First-principles data

When Be on Ga's site next to a vacancy of As in zinc-blende GaAs in F-43m (charge +1, spin 1/2, about Cs symmetry, nucleus: As with 4 Ga at 2.45 to 2.47 Å, 2.46 Å from the atom with the most spin, mean of 2 alike) is calculated with r2SCAN on HSE06 geometries (remark: this charge is never the stable one), the eQV_zz/h at the ⁷⁵As nucleus is 28.0 MHz and the spin-up minus spin-down electron count in the atom's Voronoi cell is 0.039 electrons.